amorphous SiO₂ surface bearing 4.1 OH groups per nm², Ge2H6 adsorbed, surface cell area 1.45 nm²; HSE06-D3(BJ)//r2SCAN+rVV10 (remark: not checked against measurements; one patch of a glass that a learned potential made; the slab has a lower form); molecular adsorption energy (negative if bound): -0.71 eV